r2SCAN with semicore states gives a Ga atom (bonded to 4 O at 1.83 to 1.90 Å) in a-InGaZnO₄ at a low density of 5.24 g/cm³ (defect-free, melt-quenched sample 1) (remark: such values missed their lab check; a learned potential made the glass) a quadrupole coupling C_Q of ⁷¹Ga of 15.3 MHz.